DFT results

formula  symmetry  method  result
CdHg<sub>11</sub>S<sub>12</sub>  Pm, #6  PBEsol  mean separation ⟨d⟩ between cadmium and its 4 closest neighbors 2.533 Å; mean separation ⟨d⟩ between mercury and its 4 closest neighbors 2.550 Å
ordered Cu<sub>2</sub>Zn<sub>0.5</sub>Cd<sub>0.5</sub>SiS<sub>2</sub>Se<sub>2</sub>  P1, #1  r2SCAN  mean separation ⟨d⟩ between cadmium and its 4 closest neighbors 2.580 Å